Crystal  Symmetry  Case  Theory  Remark  Result
self-supporting (110)-cut sheet of orthorhombic HfO2 (polar space group Pmn2_1, No. 31) made up of 4 layers of cations  -  indices based on a 3.4 × 5.1 × 3.8 Å unit cell, bare surfaces  r2SCAN+rVV10  this method missed its lab check  surface relaxation of the metal-layer spacing d_1,2 compared with the bulk crystal (first layer outermost, mean of both surfaces) -1.2 %; surface relaxation of the metal-layer spacing d_2,3 compared with the bulk crystal (first layer outermost, mean of both surfaces) 0.3 %
a-GaZnO (Ga:Zn = 1:1)  -  O atom (bonded to 2 Ga and 1 Zn; 2.75 Å from the defect) at an O vacancy holding one H (charge +1; as H on metal; the missing O was bonded to 2 Ga and 2 Zn; nearest metals Ga at 1.8 Å, Zn at 2.0 Å, Ga at 2.5 Å, Zn at 2.7 Å and Zn at 2.9 Å)  HSE06 on r2SCAN geometries  such values missed their lab check; a learned potential made the glass  ¹⁷O quadrupolar coupling constant C_Q -3.97 MHz
Ga1 In1 O4 Zn1  P2/m  H_i–F_i, cation-ordered structure, total magnetic moment 2 μB for q = +2 and 1 μB for q = +1  DD-r2SCAN  the same atoms are lower as another defect; such values missed their lab check  effective phonon frequency ħΩ for charge state +2 in the +2/+1 configuration coordinate diagram 29 meV; lattice relaxation energy in charge state +1, starting from the relaxed structure of charge state +2 1.31 eV; electron–phonon coupling strength (Huang–Rhys factor) in charge state +1, from the geometry of charge state +2 39; effective phonon frequency ħΩ for charge state +1 in the +2/+1 configuration coordinate diagram 30 meV; emission FWHM at 0 K for electron capture in charge state +2 0.51 eV
gas-phase reaction PH2(hmds) → PH + SiMe3(NHSiMe3)  -  hmds: bis(trimethylsilyl)amido  transition-state theory on CCSD(T)//PBE0-D3(BJ)  not checked against measurements; the products need a change of spin  base-10 logarithm of the high-pressure limiting rate constant (in s⁻¹) at 200 °C -11.6; base-10 logarithm of the high-pressure limiting rate constant (in s⁻¹) at 300 °C -7.2; base-10 logarithm of the high-pressure limiting rate constant (in s⁻¹) at 400 °C -4.2
reaction Ta(CH3)3Cl2(g) + 2 Si3H8(g) → TaSi2(s) + SiCl2(g) + 3 SiH3CH3(g) + 7/2 H2(g)  -  -  r2SCAN+rVV10//rev-vdW-DF2  this method missed its lab check, putting depositions too far uphill  reaction energy (electronic) -2.10 eV; free energy of reaction, ΔGr, at 200 °C and a partial pressure of 1 bar for each gas -4.39 eV; free energy of reaction, ΔGr, at 300 °C and a partial pressure of 1 bar for each gas -4.83 eV; free energy of reaction, ΔGr, at 400 °C and a partial pressure of 1 bar for each gas -5.26 eV
gaseous Zn(OH)(dmap)  -  name: (1-dimethylamino-2-propoxo)(hydroxo)zinc  PBE0-D3(BJ)//ωB97X-D3(BJ)  not checked against measurements  IE_v 8.57 eV; IE_ad (rearranged cation structure) 7.76 eV
Mo(cyclo[CCHCHCHCHCH]) adsorbed on Si-terminated Mo3Si(110)  -  -  rev-vdW-DF2  this method missed its lab check  formation energy w.r.t. Mo(s) + CH4(g) + H2(g) 5.83 eV
a-Si3N4 with 4.3 NH2/nm² and 4.3 NH/nm²  -  Mo(C6H6)2 adsorbed on a full inhibitor layer of acetic acid (bound by AcOH + NH2* → C2H3O2* + NH3; 4.3 per nm²), cell footprint 1.16 nm²  r2SCAN+rVV10  not checked against measurements; a structure isn't fully relaxed; one patch of a glass that a learned potential made; the slab has a lower form  molecular adsorption energy (negative if bound) -0.74 eV